- Ge3SeTe2 [#59], ε_biax = -1% in the (100) plane: HSE06 unit-cell parameter a 4.163 Å, lattice constant b 12.29 Å, c-axis length 5.952 Å, crystallographic density Dx 6.017 g/cm^3, mean nearest-neighbour (NN) spacing 2.736 Å, shortest bond length from Ge to its first coordination sphere 2.522 Å
- Y2SiCrO8 [I-4], at 6 GPa: r²SCAN unit-cell parameter a 4.903 Å, c-axis length 10.97 Å, crystallographic density Dx 4.861 g/cm^3, mean nearest-neighbour (NN) spacing 1.764 Å, shortest bond length from Si to its first coordination sphere 1.647 Å, longest Si bond length in the first coordination shell 1.647 Å
- MoWSe6 [#99]: r²SCAN formation enthalpy 0.08 eV atom⁻¹
- YAsSb [P4/nmm]: PBEsol+D3(BJ) D(E) averaged from about 0.4 eV below to about 0.4 eV above EF 0.607 states/eV per atom
- Ni2In-type barium fluoride, at 8 GPa: TPSSh calculated energy band gap 7.07 eV [lab value: BaF2 (cubic fluorite, Fm-3m) at ambient pressure: band gap 11.0 eV]
- PtCu2Al [P4/mmm]: r²SCAN D(E) averaged from about 0.2 eV below to about 0.2 eV above EF 0.378 states/eV per atom, average band velocity magnitude at EF 6.835 10⁵ m/s, shear modulus (VRH average) 63.18 GPa, Young's modulus (Voigt–Reuss–Hill average) 169.9 GPa, elastic tensor component C11 236.4 GPa, elastic tensor component C12 183.1 GPa
- La2FeIr4Sn3 [#115], in the La2FeIr4Ge3 lattice: PET-OMat-S (machine-learned potential) shear modulus (VRH average) 41.19 GPa, Young's modulus (Voigt–Reuss–Hill average) 116.3 GPa, elastic tensor component C11 249.3 GPa, elastic tensor component C12 185.1 GPa, elastic tensor component C13 206.4 GPa, elastic tensor component C33 309.1 GPa
- NiInSn [R3m]: SevenNet-0 (machine-learned potential) frequency of the lowest Γ-point optical mode (negative values denote imaginary frequencies) 65.61 cm-1
- NbSI2 [#5]: PET-OMAD-S+D3(BJ) (machine-learned potential) (remark: doubtful: it relaxed to a cell whose proportions differ from the given one's by over 8%) V/N 28.0 Å³/atom
- C2H6N10S2 [P-1], +1% biaxial strain in the (001) plane, other dimensions held: HSE06+D3 mean nearest-neighbour (NN) spacing 1.249 Å, shortest bond length from C to its first coordination sphere 1.327 Å, longest C bond length in the first coordination shell 1.446 Å
- Fe13Ge3 [#221], under uniaxial strain of +1.5% in the [111] direction: PBEsol total magnetic moment per atom 1.56 Bohr magnetons per atom
- BaPtZn3 [#221]: HSE06 isotropic Poisson ratio (VRH) 0.325